Computed values

Within r2SCAN meta-GGA, In3RuSc2 (P6_3/mmc, #194) is found to have a 3d-projected electron count per Sc site in the occupied bands of 1.7, a DOS-weighted average of E − EF over occupied Sc 3d states of -1.40 eV, a 4d-projected electron count per Ru site in the occupied bands of 7.5, a DOS-weighted average of E − EF over occupied Ru 4d states of -1.71 eV, a 5s-projected electron count per In site in the occupied bands of 1.0 and a DOS-weighted average of E − EF over occupied In 5s states of -6.30 eV.
Within r²SCAN shifted to the HSE06 gap, NaP2 (C2/m) is found to have a n at 589 nm along the indicatrix axis 33° from the crystallographic c axis of 2.60, a refractive index at 589 nm in a direction 42° from the a axis of 3.17 and a refractive index at 589 nm for light polarized along b of 3.43.
AuHfNZr (Cmcm, #63) was studied in r2SCAN meta-GGA, where its Re εr at 633 nm wavelength equals -0.73 and its Im(ε) at 633 nm equals 22.
Within r2SCAN meta-GGA, O6PuS (P2_1/c, #14) is found to have a hole effective mass at 8° from the a axis of 12 mₑ, a mh* (∥ b) of 23 mₑ and a valence-band hole effective mass at an angle of 8° to the reciprocal axis c* of 48 mₑ.
Within r2SCAN meta-GGA, AlFeHf4 (P4/mcc, #124) is found to have an ε2 at 3 eV excluding the intraband (Drude) term of 13 and an ε2 at 5 eV excluding the intraband (Drude) term of 8.4.
Within r²SCAN+rVV10, K2Hg2Te2S (C2/m) is found to have a nearest-neighbour Hg–S distance of 2.51 Å, a nearest-neighbour Hg–Te distance of 2.81 Å and a nearest-neighbour K–S distance of 3.11 Å.
Within r2SCAN meta-GGA, Ca2Ni4GaP3 (P-4m2) is found to have a calculated bandgap of 0.00 eV.
Within HSE06 hybrid DFT, C4H9ClN2 (C2/c, #15) is found to have a calculated minimum direct band gap of 5.71 eV and a calculated band gap in the presence of spin-orbit coupling of 5.66 eV.
AuHf2Si2 (P4/mbm, #127) was studied in r2SCAN meta-GGA, where its ρλ product along the least favorable axis equals 28.6 ×10⁻¹⁶ Ω m².
BCo2SiY (I4mm, #107) was studied in r2SCAN meta-GGA, where its ε2 at 0.5 eV excluding the intraband (Drude) term equals 31, its ε2 at 0.75 eV excluding the intraband (Drude) term equals 22, its ε2 at 1 eV excluding the intraband (Drude) term equals 22, its ε2 at 1.25 eV excluding the intraband (Drude) term equals 22, its ε2 at 1.5 eV excluding the intraband (Drude) term equals 18 and its ε2 at 2 eV excluding the intraband (Drude) term equals 17.
Ni2SiY (Pnma, #62) was studied in r2SCAN meta-GGA, where its reflectance at 450 nm equals 49 %, its reflectance at 550 nm equals 56 %, its reflectance at 633 nm equals 59 % and its reflectance at 650 nm equals 59 %.
Within r²SCAN+U, Sr4NiTaO8 (Cmmm) is found to have a modulus of elasticity in shear of 55.0 GPa, a Young modulus of 144 GPa, a Poisson's ratio ν of 0.31, a D_calc of 6.18 g/cc, a bulk modulus B of 128 GPa and a universal anisotropy index A^U of 1.3.